First-principles data

Compound & Case & Method & Remark & log10 of the lowest-barrier F jump rate, s⁻¹, charge state -1, T = 100 °C & log10 of the lowest-barrier F jump rate, s⁻¹, charge state -1, T = 250 °C & log10 of the lowest-barrier F jump rate, s⁻¹, charge state -1, T = 400 °C \\
\hline
interstitial fluorine in amorphous indium gallium zinc oxide (In:Ga:Zn = 1:2:1) & mean over sites & DD-PBE0 + transition-state theory with r²SCAN prefactors & a learned potential made the glass; not checked against measurements; a lower hop is often missed; one hop doesn't show how mobile it is & 0.1 & 3.7 & 5.7 \\